NaCd2InSe2S2 (Fmm2, no. 42) by PBEsol -> volume 27.2 Å³ per atom